Q: What does r²SCAN give for yttrium orthovanadate (space group I4<sub>1</sub>/amd, no. 141)?
A: The Frohlich coupling (hole) is 5.5 and the Frohlich coupling (electron) is 2.6.

Task: estimate the r²SCAN result for clinopyroxene ZnSiO3 (space group C2/c).
Answer: Frohlich coupling (hole) 5.4 and Frohlich coupling (electron) 2.0

Q: What does r²SCAN give for ordered GaSb<sub>0.25</sub>As<sub>0.75</sub> (space group P-43m, no. 215)?
A: The Frohlich coupling (hole) is 0.11 and the Frohlich coupling (electron) is 0.038.

Q: What does r²SCAN give for chalcopyrite CuInS2 (space group I-42d)?
A: The Frohlich coupling (hole) is 0.50 and the Frohlich coupling (electron) is 0.15.

Task: estimate the r²SCAN result for barium tritelluride (space group P-42<sub>1</sub>m, no. 113).
Answer: Frohlich coupling (hole) 1.4 and Frohlich coupling (electron) 1.1

Task: estimate the r²SCAN result for BaSi<sub>7</sub>P<sub>10</sub> (space group P1, no. 1).
Answer: Frohlich coupling (hole) 0.90 and Frohlich coupling (electron) 0.46

Q: What does r²SCAN give for ordered Ge<sub>0.75</sub>Si<sub>0.25</sub>O<sub>2</sub> (space group P3<sub>2</sub>21, no. 154)?
A: The Frohlich coupling (hole) is 11 and the Frohlich coupling (electron) is 1.7.

Task: estimate the r²SCAN result for stannite-type InZn<sub>2</sub>CuS<sub>4</sub>.
Answer: Frohlich coupling (hole) 0.87 and Frohlich coupling (electron) 0.37

Task: estimate the r²SCAN result for the yttrium silver oxide YAgO<sub>2</sub> (space group P6<sub>3</sub>/mmc, no. 194).
Answer: Frohlich coupling (electron) 1.4

Q: What does r²SCAN give for CuAu-I-type GaSb<sub>0.5</sub>As<sub>0.5</sub>?
A: The Frohlich coupling (hole) is 0.071 and the Frohlich coupling (electron) is 0.026.

Q: What does r²SCAN give for AlGaMgTe<sub>3</sub>Se (space group P1, no. 1)?
A: The Frohlich coupling (hole) is 0.85 and the Frohlich coupling (electron) is 0.54.

Task: estimate the r²SCAN result for cubic hafnium(IV) nitride.
Answer: Frohlich coupling (hole) 0.88 and Frohlich coupling (electron) 0.63

Q: What does r²SCAN give for InAgP<sub>2</sub>Se<sub>6</sub> (space group P-31c, no. 163)?
A: The Frohlich coupling (hole) is 1.6 and the Frohlich coupling (electron) is 0.61.

Task: estimate the r²SCAN result for LiSr3TaO6 (space group R-3c).
Answer: Frohlich coupling (hole) 5.9 and Frohlich coupling (electron) 3.5

Q: What does r²SCAN give for zinc-blende aluminum arsenide?
A: The Frohlich coupling (hole) is 0.30 and the Frohlich coupling (electron) is 0.23.

Q: What does r²SCAN give for calcium metasilicate-walstromite?
A: The Frohlich coupling (hole) is 8.2 and the Frohlich coupling (electron) is 2.6.